| crystal | symmetry | functional | hole effective mass (harmonic mean over directions) [mₑ] |
|---|---|---|---|
| tetragonal B3P2Sb | No. 119 | PW91+SOC | 0.272 |